Computed values

With LAK on r2SCAN geometries, we obtain for a Ga atom (bonded to 5 O; 2.61 Å from the defect) at interstitial H (charge -1; as a hydroxyl; nearest metals Ga at 2.6 Å, Ga at 2.7 Å, Ga at 2.8 Å, Ga at 2.9 Å and Ga at 3.0 Å) in amorphous In-Ga oxide (In:Ga = 1:5) (remark: such values missed their lab check; a learned potential made the glass; metals trap two of the electrons, and in HSE06 such forms are almost never as stable as charge +1; includes a lasting rearrangement of the glass) a quadrupole coupling C_Q of ⁷¹Ga of 12.2 MHz.